Calculated properties

1. L10 CoPt in P4/mmm, (110) surface, 7.5 Å film: CHGNet 0.3.0 (machine-learned potential) surface energy per unit area 1.28 J/m²
2. CaCu5-type LaCu5 in P6/mmm: PBEsol heat of formation -0.14 eV atom⁻¹; vs experiment: formation enthalpy -75.7 kJ/mol, or -0.131 eV/atom (298 K)
3. B3Al3P5As in Pmm2, neutral P vacancy (site 2 of 3), 24-atom cell, from the pure elements: optB88-vdW (remark: doubtful: it includes the strain energy of another functional's geometry) ΔEf 3.07 eV
4. MgCdHg2Br8, 2D sheet: PBEsol+D3(BJ) alloy formation energy referenced to the corresponding CdHgBr4 and MgHgBr4 sheets 0.863 meV/atom
5. monoclinic HfTi4N5 in C2/m, neutral N vacancy defect (Vac_N) (next to 1 Hf and 5 Ti), 30-atom supercell, referenced to the pure elements: PET-OMat-S (machine-learned potential) ΔEf 2.97 eV
6. tetragonal RbLaTiO4 in I4mm, N replacing O (N_O) (5-fold site), substituted fraction x = 1/20: PBEsol total magnetization of the cell 1 Bohr magnetons, highest spin moment of any atom 0.547 Bohr magnetons
7. FeSi-type PtAl (001) surface, d_slab = 9.8 Å: PBE surface energy per unit area 1.38 J/m²
8. tetragonal Sc4InN5 in I4/m, neutral Sc vacancy defect (Vac_Sc), 30-atom host supercell: BLYP highest spin moment of any atom 0.174 Bohr magnetons
9. monoclinic Mg2CdZn3O6 in Cm, neutral Cd-on-Mg antisite (Cd_Mg) (site 1 of 2), 24-atom supercell, referenced to the pure elements: AM05 (remark: doubtful: it includes the strain energy of another functional's geometry) ΔEf 3.33 eV
10. hexagonal NbWAlC in P63mc, Cd replacing Al (Cd_Al), substituted fraction x = 1/8: PBEsol substitution energy E_sub 0.94 eV
11. NbCo2Al in P4/mmm: PET-OMat-S (machine-learned potential) elastic constant C44 100.3 GPa, Voigt-Reuss-Hill Poisson ratio ν_VRH 0.304, aggregate compressional wave velocity VP 6.233 km/s, vt (polycrystal) 3.308 km/s, θD from the mean sound velocity 469.0 K
12. full-Heusler VCo2Sn, Sb replacing Sn (Sb_Sn), substituted fraction x = 1/8: PBEsol mean density of states in a window of roughly ±0.4 eV centred on EF 1.087 states/eV per atom, spin polarization around the Fermi energy 25.23 %, total magnetization of the cell 24.52 Bohr magnetons, highest spin moment of any atom 1.046 Bohr magnetons
13. orthorhombic CoNi3Si8 in Pmmm, neutral Ni-on-Si antisite (Ni_Si) (next to 4 Ni), 24-atom supercell, referenced to the pure elements: PBEsol ΔEf 0.12 eV
14. HfZr2Ni3Al3 in Amm2: SevenNet-l3i5 (machine-learned potential) (remark: without LO-TO splitting) highest optical phonon frequency at Γ 335 1/cm
15. rhombohedral In2O3 (0001) surface, d_slab = 4.9 Å: PBE (remark: doubtful: it includes the strain energy of another functional's geometry) surface energy per unit area 1.14 J/m²
16. tetragonal PbSi2Ge3 (100) surface in I-4m2, d_slab = 6.2 Å: PBE E_vac − EF 4.35 eV